Computed values

| formula | space group | system | method | remark | result |
|---|---|---|---|---|---|
| ordered Ta0.5Nb0.5C | R-3m | - | DFT (PBEsol) | - | compression modulus 332 GPa |
| GeSi2 | P3m1 | +1% uniaxial strain along [0001] | PW91 | - | volume 21.6 Å3/atom |
| BrNSn2 | - | isolated sheet, +1.6% uniaxial strain in its plane, at right angles to a shortest lattice vector | DFT (PBE) | doubtful | directionally averaged hole effective mass (harmonic mean) 0.321 m_0 |
| Ba2O6TiZr | P4/mmm | -1.5% biaxial strain in the (001) plane | rigid-ion Morse (force field) | - | volume 13.6 Å3/atom |
| NaAgSc2Te2Se2 | P4/mmm | +5.4% shear strain between [110] and [001] | DFT (PBEsol) | - | electronic density of states near the Fermi level (within about 0.2 eV) 0.265 states/eV per atom; elastic strain energy 3.421 meV atom⁻¹; shear component of the stress tensor 0.864 GPa |
| O4Pb3Sn | Pm | +2% biaxial strain in the (001) plane, other dimensions held | HSE06@PBE | - | computed minimum direct band gap 2.490 eV |
| rock-salt ZrN | Fm-3m | +1.5% biaxial strain in the (110) plane | vdW-DF | without LO-TO splitting | top zone-centre optical mode 452 cm-1 |
| GaSiTi2 | P6_3/mmc | - | PET-OMAD-S (machine-learned potential) | - | compression modulus 104 GPa |
| rutile-type zinc difluoride | - | +3% uniaxial strain along [001], other dimensions held | PET-OMat-S (machine-learned potential) | - | elastic strain energy 6.057 meV atom⁻¹; uniaxial stress (tension positive) 5.073 GPa |
| tin monocarbide | P6_3mc | - | DFT (PBE) | - | electron band mass 0.07 m_0 |
| PtPd2IrSi4 | Pm | - | DFT-LDA | - | electronic density of states near the Fermi level (within about 0.2 eV) 0.227 states/eV per atom |
| GeBi4Te7 | P-3m1 | at 4 GPa | GFN1-xTB (tight binding) | - | volume 27.5 Å3/atom |